{"compound": "Co", "space_group": "#194", "system": "decohesion at a (0001) layer of titanium atoms substituting for cobalt, 4.78 Ti atoms/nm² (1 per 4 primitive surface cells), charge-neutral supercell, cleaved between atomic layers 1.98 Å apart", "method": "PBEsol", "decohesion stress at 0.25 Å opening without atomic relaxation [GPa]": 27.0, "decohesion stress at 0.45 Å opening without atomic relaxation [GPa]": 34.1, "decohesion stress at 0.56 Å opening without atomic relaxation [GPa]": 35.0, "decohesion stress at 0.65 Å opening without atomic relaxation [GPa]": 34.6, "decohesion stress at 0.9 Å opening without atomic relaxation [GPa]": 30.4, "decohesion stress at 1.4 Å opening without atomic relaxation [GPa]": 18.9}
{"compound": "gas-phase reaction Ru(Me-amd)2(CO)2 → RuH(Me-amd)(CO)2 + CH3NC(CH3)NCH2", "system": "Me-amd: N,N'-dimethylacetamidinate", "method": "ωB97M-V//PBE0-D3(BJ)", "remark": "not checked against measurements", "reaction enthalpy at 298 K [kJ/mol]": 190.7}
{"compound": "O-decorated Σ7 (213̄0)[0001] STGB of HCP Ru", "system": "number of solute atoms per unit GB area = 1.64 nm⁻²", "method": "r2SCAN", "remark": "this method missed its lab check", "segregation energy at the most favorable segregation site, referenced to the lowest-energy bulk Ru site (negative means segregation is favorable) [eV]": -2.05}
{"compound": "amorphous InGaZnO_x (In/Ga/Zn molar ratio 1/3/6)", "system": "O atom (bonded to 1 In and 3 Zn at 1.92 to 2.12 Å), pristine structure from quench run 3", "method": "HSE06 on r2SCAN geometries", "remark": "such values missed their lab check; a learned potential made the glass", "oxygen-17 quadrupolar coupling C_Q [MHz]": 3.11}
{"compound": "I in place of one Cu atom 1.8 Å below the Cu(100) surface", "method": "r2SCAN+rVV10 on rescaled rev-vdW-DF2 geometries", "remark": "the same calculation in rev-vdW-DF2 missed its lab check on pure metals; metastable, as the impurity lies over 1 eV lower away from the site", "substitutional formation energy E_f (μ_I from gaseous HI minus 1/2 H₂, μ_Cu from bulk solid Cu) [eV]": 2.82, "seg. energy (ref. like site at depth 5.4 Å, negative favors this site) [eV]": 0.15}
{"compound": "AlN (aluminum nitride)", "system": "Al interstitial (Alᵢ), Cs-symmetric defect, net charge +1", "method": "PBEsol at r2SCAN's lattice", "Al–N bond length (shortest at the defect, 72-site supercell) [Å]": 1.843}
{"compound": "NbSi2", "space_group": "P6422", "system": "(10-11) surface, outer planes as cut: Si/Si/Si/Si at depths of 0.0/0.6/0.7/1.3 Å", "method": "optB88-vdW//rev-vdW-DF2", "remark": "not checked against measurements", "surface formation energy (at mid-range chemical potentials) [J/m²]": 2.08}
{"compound": "manganese on the Al sublattice at the Σ3 (112)[11̄0] symmetric tilt grain boundary in RuAl with the CsCl structure", "system": "number of solute atoms per unit GB area = 2.29 nm⁻²", "method": "r2SCAN + Landauer transport", "remark": "this method missed its lab check on pure metals' clean boundaries; what a magnetic solute adds depends strongly on the functional; the functionals differ on the solute's moment; may not be converged", "spin-up specific resistance [fΩ m²]": 1.91, "AR_↓ [fΩ m²]": 1.72}
{"compound": "the gas-phase dissociative electron attachment e⁻ + NbCl3 → NbCl2 + Cl⁻", "method": "B2GP-PLYP-D3(BJ)//ωB97X-D3(BJ)", "remark": "not checked against measurements", "thermochemical reaction threshold ΔE(0 K) [eV]": 0.80}
{"compound": "the aqueous equilibrium [Pd(H2O)4]²⁺ + C2O4²⁻ ⇌ [Pd(C2O4)(H2O)2] + 2 H2O", "system": "ligand, in any protonation state: oxalate", "method": "r2SCAN-D4/SMD//B3LYP-D4 with no outer waters", "remark": "the same calculation in ωB97M-V/SMD missed its lab check; the method's mean absolute error on like measurements is 8.8 log units", "log stability constant (log₁₀ K) at 25 °C": 27.6}
{"compound": "gaseous MoCl4(NEtMe)⁻", "system": "triplet, anion of: tetrachloro(ethylmethylamido)molybdenum", "method": "PBE0-D3(BJ)//ωB97X-D3(BJ)", "remark": "the singlet is spin-contaminated, so the true gap is probably about twice this", "ΔE(triplet → singlet) excluding zero-point energy [eV]": 0.36}
{"compound": "CH₃NCH* decomposition to CH₃N* and CH* over the Si-terminated (210) facet of HfSi (lattice parameters ordered b < c < a)", "method": "rev-vdW-DF2", "remark": "this method missed its lab check", "forward activation barrier from the adsorbed reactant [eV]": 0.99}
{"compound": "substitutional nitrogen impurity (N_O) in low-density (5.24 g cm⁻³) amorphous InGaZnO₄", "system": "O site originally coordinated by two Ga (1.82, 1.89 Å) and one Zn (2.03 Å), Fermi level at the CBM, referenced to ½N₂ and ½O₂", "method": "r2SCAN", "remark": "a learned potential made the glass; not checked against measurements, and a related check on crystals missed; one site in one model; the holes would rather be in the valence band", "defect formation energy, q = +1 [eV]": 5.90}
{"compound": "amorphous In-Zn oxide (In:Zn = 1:1)", "system": "O atom (bonded to 3 In and 1 Zn at 2.01 to 2.26 Å), defect-free, quenched sample 2", "method": "HSE06 on r2SCAN geometries", "remark": "such values missed their lab check; a learned potential made the glass", "oxygen-17 quadrupolar coupling C_Q [MHz]": 2.66}
{"compound": "splitting of CHNH₂* into co-products NH₂* and CH* on the (110) face of molybdenum", "method": "optB88-vdW//rev-vdW-DF2", "remark": "the same calculation in rev-vdW-DF2 missed its lab check", "forward activation barrier from the adsorbed reactant [eV]": 0.59}
{"compound": "Mo-for-S substitution in a suspended 2H Janus MoSSe monolayer", "method": "r2SCAN+rVV10", "remark": "such values missed their lab check", "(0/+) level relative to the valence band maximum [eV]": 0.41, "(0/+) level's depth below the conduction band minimum [eV]": 1.26, "Fermi-level position of the +1/0 charge-state transition, with the vacuum level as zero [eV]": -5.47, "(-/0) level relative to the valence band maximum [eV]": 1.32, "(-/0) level's depth below the conduction band minimum [eV]": 0.35, "Fermi-level position of the 0/-1 charge-state transition, with the vacuum level as zero [eV]": -4.56}